Computed values

a peroxide-type STH defect (q = +2) in a-In2O3 (on atoms within a few Å of an O site at the top of the valence band, originally bonded to In at 2.09 Å, In at 2.15 Å, In at 2.25 Å) was studied in HISS (remark: a learned potential made the glass; not checked against measurements, and a related check on crystals missed; one site in one model), where its E_CBM - E(2+/0) equals 1.62 eV and its E(2+/0) - E_VBM equals 1.46 eV.